Q: What does r²SCAN+SOC give for In2GaBAs4 [I-42m]?
A: The calculated band gap is 0.2 eV.

Task: estimate the BEEF-vdW result for RuNb$_{3}$C$_{2}$N$_{2}$ [P3m1].
Answer: calculated band gap 0.0 eV

Q: What does AM05 give for La$_{6}$CoSn$_{2}$ [P$\bar{6}$2m] (+1.5% biaxial strain in (0001), no Poisson relaxation)?
A: The calculated band gap is 0.0 eV.

Task: estimate the rSCAN result for scheelite-type KTcO4 [I41/a] (+1.6% biaxial strain in the (001) plane, other dimensions held).
Answer: calculated band gap 3.7 eV

Task: estimate the HSE06 hybrid DFT result for Mg$_{2}$Cd$_{2}$ZnTe$_{5}$ [R3m].
Answer: calculated band gap 0.0 eV

Q: What does vdW-DF-cx give for Ga$_{2}$Te$_{2}$ClBr [Cm]?
A: The calculated band gap is 1.4 eV.

Q: What does N12-SX give for C$_{14}$H$_{4}$S$_{12}$ [P$\bar{1}$] ((010) plane strained biaxially by -1.2%)?
A: The calculated band gap is 2.0 eV.

Q: What does HSEsol give for NaScSe2 [P3m1]?
A: The calculated band gap is 2.4 eV.